Simulation summary

the gas-phase dissociative electron attachment e⁻ + 4-MeOC6H4NH2 → C6H6NO (SMILES Nc1ccc([O])cc1) + CH3⁻ (parent molecule: 4-methoxyaniline) was studied in B2GP-PLYP-D3(BJ)//ωB97X-D3(BJ) (remark: not checked against measurements; spin-contaminated), where its minimum energy thermochemically required for the reaction at 0 K equals 2.52 eV. Within HSE06 on r2SCAN geometries, a Ga atom (bonded to 5 O; to 4 O without the defect; 3.21 Å from the defect) at interstitial H (charge -1; as H on metal; nearest metals Ga at 1.5 Å, In at 1.9 Å, In at 3.1 Å, Ga at 3.2 Å and Ga at 3.2 Å) in a-In-Ga-O (cation ratio In:Ga = 1:1) (remark: such values missed their lab check; a learned potential made the glass; usually not the lowest form at this charge; the sign means little, as η is near 1) is found to have a C_Q(⁷¹Ga) of 15.5 MHz. One impact of a neutral 6.8 eV Xe atom on bare Pt(111) surface (incident at 30° from the normal, on a line that passes 1.11 Å from Pt at the top and 1.77 Å from Pt at the top, slab at 0 K, depths below the host's highest atom, negative above it) was studied in r2SCAN molecular dynamics (remark: one trajectory, not a mean), where its projectile depth at 159.7 fs equals -1.83 Å, its projectile depth at 201.7 fs equals -2.37 Å, its projectile depth at 237.7 fs equals -2.89 Å, its projectile depth at 309.7 fs equals -3.93 Å and its projectile depth at 345.7 fs equals -4.43 Å. Within r2SCAN meta-GGA, Li in an interstitial position in m-hafnium oxide (charge +1) is found to have a Bader partial charge q on one hafnium atom lying 2.6 Å from the defect center of 2.63 e, a Bader partial charge q on one hafnium atom lying 2.8 Å from the defect center of 2.63 e, a Bader partial charge q on one oxygen atom lying 2.8 Å from the defect center of -1.36 e, a Bader partial charge q on one oxygen atom lying 2.9 Å from the defect center of -1.36 e, a Bader partial charge q on one hafnium atom lying 2.9 Å from the defect center of 2.65 e and a Bader partial charge q on one hafnium atom lying 3.0 Å from the defect center of 2.65 e. a SnS$_2$ bilayer with antiparallel layers shifting laterally from AbC AcB to AbC BaC stacking order (under a vertical pressure of 1 GPa, sites lettered from the bottom, anions in capitals) was studied in r2SCAN+rVV10 (remark: not checked against measurements), where its 2D elastic coefficient C11 for an individual layer equals 81.4 N/m and its 2D elastic coefficient C12 for an individual layer equals 19.9 N/m. CH$_3$CH* → CH$_2$CH* + H* on Rh(111) was studied in RPBE//rev-vdW-DF2, where its reaction barrier measured from the adsorbed reactant equals 0.67 eV. Within r2SCAN-D4//PBE0-D3(BJ), the gas-phase reaction Pt(guan)2 → Pt(guan) + guan (guan: N,N'-diisopropyl-2-dimethylamidoguanidinato) (remark: not checked against measurements) is found to have a reaction enthalpy for bond cleavage at 298 K of 439.0 kJ mol⁻¹. A Ga-site vacancy in hexagonal gallium nitride (charge -2, spin 1/2, about Cs symmetry, nucleus: N with 3 Ga at 1.84 to 1.85 Å, 3.53 Å from the atom with the most spin, mean of 3 alike) was studied in HSE06 hybrid DFT, where its site-projected net spin of p character (PAW sphere) equals 0.014 electrons. a vacancy of W in free-standing monolayer WS2 (2H) under 2% biaxial compression was studied in dielectric-dependent range-separated hybrid r2SCAN (remark: such values missed their lab check), where its (-/2-) level relative to the valence band maximum equals 2.70 eV, its (-/2-) level's depth below the conduction band minimum equals 0.42 eV and its charge-state transition energy E(-1/-2) on the absolute vacuum scale equals -3.66 eV. Within r2SCAN-D4//ωB97X-D3(BJ), the gas-phase dissociation RuBr(CO)4 → RuBr(CO)3 + CO (remark: not checked against measurements) is found to have a BDE at 0 K of 1.32 eV. Within HSE06 ΔSCF on r2SCAN+rVV10 geometries, a C atom (bonded to 3 H and C; one of 3 alike) of intact adsorbed AlEt3 on hydroxylated α-quartz SiO$_2$(0001) (9.7 geminal OH/nm²) (coverage 0.70 per nm²) (remark: not checked against measurements) is found to have a C 1s chemical shift ΔE$_b$ against C with 3 H and one C as neighbours in a free triethylaluminium (TEAl) molecule of -0.88 eV. an m-ZrO$_2$ ($\bar{1}$11) slab in vacuum (P21/c, 5 cation layers) (with 1 HF taken up on each face per 44 Å² cell) was studied in one-shot HSE06 on r2SCAN+rVV10 orbitals and geometries (remark: this method missed its lab check; sensitive to the arrangement of H; the k-mesh can miss a band edge), where its E$_{vac}$ − E$_{VBM}$(bulk) averaged over both surfaces equals 7.48 eV.